First-principles data

Formula, Symmetry, System, Theory, Bader charge of the Ce atom in charge state +1 [e], Bader charge of the Ce atom in charge state 0 [e]
cubic ordered In0.25Al0.75P, P-43m, "substitutional Ce impurity at the In site, alloy with an ordered atomic arrangement", r2SCAN, 1.73, 1.65